Simulation summary

Task: estimate the DFT-HSE06 result for a substitutional Ir impurity at the Ru site (next to 4 Al, 6 Ru and 4 Ta) in TaRu5Al4 (#123) (site fraction 1/20).
Answer: density of states within about 0.4 eV of the Fermi level 0.349 states/eV per atom

Q: What does DFT (LDA) give for a (100)-oriented YRhAu2 surface (#139) (t_film = 4.0 Å)?
A: The surface energy is 1.69 J/m2.

Task: estimate the BEEF-vdW result for a 2D form of Bi3Sb3S4Te5 (#1) (2-layer) (remark: doubtful).
Answer: ionization energy 4.88 eV

When Ag0.5Au0.5 (alloy, Fm-3m) is measured, the formation enthalpy is -0.95 kcal/mol (solid solution).
Task: estimate the DFT-r2SCAN result for AuAg (#51).
Answer: energy of formation -0.07 eV/atom

Q: What does DFT-HSE06 give for Ir4In3Sn3 (P2/m)?
A: The calculated band gap is 0.00 eV.

Q: What does DFT (LDA) give for a (110)-oriented Ta5Pd surface (#123) (t_film = 4.6 Å)?
A: The work function is 4.52 eV.

Task: estimate the r²SCAN+rVV10 result for a sheet of TlAu3O6 (C2/m) (1 layer).
Answer: electron affinity 4.80 eV

Q: What does DFT-r2SCAN give for Fe3Pt2Ni5 (#123)?
A: The density of states within about 0.4 eV of the Fermi level is 0.907 states/eV per atom, the spin polarisation near the Fermi level is -57.84 % and the largest spin moment on one atom is 3.003 μB.

Task: estimate the BEEF-vdW result for Ir substituting for Ag in L12 Pt3Ag (Pm-3m) (1 in 8).
Answer: density of states within about 0.4 eV of the Fermi level 0.990 states/eV per atom

Task: estimate the DFT-HSE06 result for a (0001)-cut slab of CoCu4 (~10 Å slab cut parallel to {111} of the cubic parent structure, with Ag occupying the outermost Cu sites).
Answer: net moment 0.41 μB/atom

Q: What does TM give for a (100)-oriented MgIrZn2 surface (#119) (t_film = 3.8 Å) (remark: doubtful)?
A: The density of states within about 0.2 eV of the Fermi level is 0.448 states/eV per atom.

Task: estimate the DFT-PBEsol result for the (110) surface of CaZnSn (F-43m) (4.7 Å film) (remark: doubtful).
Answer: density of states within about 0.2 eV of the Fermi level 0.422 states/eV per atom

Task: estimate the DFT-PBEsol result for Ba2Cu2S3O (#69).
Answer: transverse speed of sound in a polycrystal 2.308 km/s and elastic Debye temperature 277.3 K

Experimentally, Pt0.3Ni0.7 (alloy, Fm-3m) has a formation enthalpy of -7.811 kJ/mol (298 K, solid solution, from solid Pt and Ni).
Q: What does DFT (LDA) give for Pt3Ni7 (Pmm2) (remark: doubtful: it includes the strain energy of another functional's geometry)?
A: The energy of formation is 0.03 eV/atom.

Task: estimate the DFT-HSE06 result for a (110)-oriented Ag2GeS2Se surface (#36) (t_film = 12.0 Å).
Answer: surface energy 0.24 J/m2

Q: What does PET-OMAD-S (machine-learned potential) give for In4B4P2Sb5As (#42)?
A: The volume is 22.6 Å³/atom.